When the reaction O-H* + SiMe4 → O-SiMe3* + CH4 (first ligand exchange) on a-SiO₂ (4.1 OH/nm²) (1.45 nm² cell) is calculated with r2SCAN+rVV10 (remark: one patch of a glass that a learned potential made; the reference surface relaxed to a lower form), the zero-point energy correction to the activation barrier from the adsorbed state is -0.05 eV, the ZPE correction to the TS energy (relative to separated reactants) is 0.01 eV, the zero-point vibrational energy (ZPVE) correction to the adsorption energy prior to reaction is 0.05 eV and the ΔZPE (separated reactants → separated products) is 0.00 eV.